r2SCAN predicts that the recoil ejection of O from the surface of initially bare TiN(100), then modified (N replaced by O: 1.4 per nm²) (kick along the outward normal to the O atom, which has 5 O-Ti bonds to the surface and lies 0.14 Å below the highest atom, 0.71 nm² cell at 0 K) has a pre-kick mean O-Ti bond length to the surface of 2.21 Å, a net atomic charge from Bader analysis of the O atom about to be kicked of -1.42 e and an average Bader charge on the bonded Ti neighbours prior to recoil of 1.76 e.